Computed values

fluorite-type niobium dihydride (No. 225) / isotropic Eliashberg theory in PBEsol / superconducting temperature by isotropic Eliashberg theory: 0.4 K
fluorite-type ScH2 (Fm-3m) / isotropic Eliashberg theory in r2SCAN / superconducting temperature by isotropic Eliashberg theory: 0.0 K